pyrite-type ZnSe2 by r2SCAN+rVV10 => volumetric mass density 6.01 g cm⁻³, energy relative to competing phases 107 meV per atom, E_coh 2.81 eV per atom